Calculated properties

a bilayer of PtSSe (S-Pt-Se from the bottom) on PtSSe (Se-Pt-S from the bottom) in AcB BcA stacking, sites lettered from the bottom, anions in capitals by r2SCAN+rVV10 (remark: not checked against measurements) → energy relative to AcB CaB stacking 114.63 meV per unit cell, perpendicular distance between facing atomic planes of neighbouring layers 3.719 angstrom